A surface N atom (bonded to 3 Al; level with the surface's top heavy atom; one of 6 alike) of bare (10-10) face of AlN was studied in r2SCAN+rVV10, where its smallest bonded N–Al distance equals 1.76 Å and its longest N–Al bond equals 1.83 Å.